{"compound": "rhombohedral YLiS2", "space_group": "R3m, No. 160", "method": "DFT-r2SCAN", "hole mass (harmonic mean over directions) [m_e]": 0.640}
{"compound": "gallium(III) nitride (GaN)", "method": "DFT-HSE06", "calculated band gap [eV]": 3.2, "measured": "band gap 3.4 eV (bulk)"}